Calculated properties

Compound  Case  Functional  Remark  Result
gas-phase reaction GeHBr3 → GeHBr2 + Br  -  a collision-limit estimate on r2SCAN-D4//PBE0-D3(BJ)  not checked against measurements  log10 k<sub>∞</sub> (s⁻¹), upper bound, 200 °C -16.8; log10 k<sub>∞</sub> (s⁻¹), upper bound, 300 °C -10.9; log10 k<sub>∞</sub> (s⁻¹), upper bound, 400 °C -6.7
gas-phase reaction Y(SMe)3 → Y(SMe)2 + SMe  -  a collision-limit estimate on r2SCAN-D4//PBE0-D3(BJ)  not checked against measurements  log10 k<sub>∞</sub> (s⁻¹), upper bound, 200 °C -21.3; log10 k<sub>∞</sub> (s⁻¹), upper bound, 300 °C -14.2; log10 k<sub>∞</sub> (s⁻¹), upper bound, 400 °C -9.2
the gas-phase reaction InCl2(NH2) → InCl(NH2) + Cl  -  a collision-limit estimate on CCSD(T)//PBE0-D3(BJ)  not checked against measurements  log10 k<sub>∞</sub> (s⁻¹), upper bound, 200 °C -23.8; log10 k<sub>∞</sub> (s⁻¹), upper bound, 300 °C -16.7; log10 k<sub>∞</sub> (s⁻¹), upper bound, 400 °C -11.7
gas-phase reaction Ru(CO)4(NCMe) → Ru(CO)3(NCMe) + CO  NCMe: acetonitrile  a collision-limit estimate on r2SCAN-D4//PBE0-D3(BJ)  not checked against measurements  log10 k<sub>∞</sub> (s⁻¹), upper bound, 200 °C 4.6; log10 k<sub>∞</sub> (s⁻¹), upper bound, 300 °C 7.0; log10 k<sub>∞</sub> (s⁻¹), upper bound, 400 °C 8.7
gas-phase reaction PdCl2 → PdCl + Cl  -  a collision-limit estimate on CCSD(T)//PBE0-D3(BJ)  not checked against measurements; spin-orbit coupling is treated only roughly; a large T1 diagnostic  log10 k<sub>∞</sub> (s⁻¹), upper bound, 200 °C -6.0; log10 k<sub>∞</sub> (s⁻¹), upper bound, 300 °C -2.0; log10 k<sub>∞</sub> (s⁻¹), upper bound, 400 °C 0.7
gas-phase reaction InMe3(SMe2) → InMe3 + Me2S  -  a collision-limit estimate on ωB97M(2)//PBE0-D3(BJ)  not checked against measurements  log10 k<sub>∞</sub> (s⁻¹), upper bound, 200 °C 11.6; log10 k<sub>∞</sub> (s⁻¹), upper bound, 300 °C 12.6
gas-phase reaction [GaCl2Br]2 → 2 GaCl2Br  -  a collision-limit estimate on CCSD(T)//PBE0-D3(BJ)  not checked against measurements  log10 k<sub>∞</sub> (s⁻¹), upper bound, 200 °C 8.8; log10 k<sub>∞</sub> (s⁻¹), upper bound, 300 °C 10.6; log10 k<sub>∞</sub> (s⁻¹), upper bound, 400 °C 11.9
gas-phase reaction ZrH(NMe2)3 → Zr(NMe2)3 + H  -  a collision-limit estimate on PBE0-D3(BJ)  not checked against measurements  log10 k<sub>∞</sub> (s⁻¹), upper bound, 200 °C -17.4; log10 k<sub>∞</sub> (s⁻¹), upper bound, 300 °C -11.5; log10 k<sub>∞</sub> (s⁻¹), upper bound, 400 °C -7.3
gas-phase reaction IrCp(CO)(N2) → IrCp(CO) + N2  -  a collision-limit estimate on ωB97M(2)//PBE0-D3(BJ)  not checked against measurements; a ground state's spin is unsure  log10 k<sub>∞</sub> (s⁻¹), upper bound, 200 °C 2.3; log10 k<sub>∞</sub> (s⁻¹), upper bound, 300 °C 5.0; log10 k<sub>∞</sub> (s⁻¹), upper bound, 400 °C 6.9
gas-phase reaction BH(NMe2)2 → B(NMe2)2 + H  -  a collision-limit estimate on r2SCAN-D4//PBE0-D3(BJ)  not checked against measurements  log10 k<sub>∞</sub> (s⁻¹), upper bound, 200 °C -29.3; log10 k<sub>∞</sub> (s⁻¹), upper bound, 300 °C -21.2; log10 k<sub>∞</sub> (s⁻¹), upper bound, 400 °C -15.5
gas-phase reaction Si(nPr)Cl3 → Si(nPr)Cl2 + Cl  -  a collision-limit estimate on ωB97M-V//PBE0-D3(BJ)  not checked against measurements  log10 k<sub>∞</sub> (s⁻¹), upper bound, 200 °C -35.2; log10 k<sub>∞</sub> (s⁻¹), upper bound, 300 °C -26.0; log10 k<sub>∞</sub> (s⁻¹), upper bound, 400 °C -19.6
the gas-phase reaction MoCl3(NH2)2 → MoCl2(NH2)2 + Cl  -  a collision-limit estimate on r2SCAN-D4//PBE0-D3(BJ)  not checked against measurements  log10 k<sub>∞</sub> (s⁻¹), upper bound, 200 °C -15.7; log10 k<sub>∞</sub> (s⁻¹), upper bound, 300 °C -9.9; log10 k<sub>∞</sub> (s⁻¹), upper bound, 400 °C -5.7